low-density amorphous structure of InGaZnO<sub>4</sub> at 4.75 grams per cubic centimetre, O atom (bonded to 2 In and 1 Ga; 3.37 Å from the defect) at interstitial H (charge +1; as a hydroxyl; nearest metals Ga at 2.5 Å, In at 2.8 Å, In at 2.9 Å, In at 3.0 Å and In at 3.0 Å)
functional: r2SCAN
remark: not checked against measurements; a learned potential made the glass; includes a lasting rearrangement of the glass; without the cell's charged background, about 0.2 eV higher per unit of positive charge; with the core hole its sign may differ
O 1s binding energy shift without final-state effects, relative to the O average in the defect-free film: -0.27 eV
O 1s binding energy shift in the initial-state approximation, relative to the same atom without the defect: 0.18 eV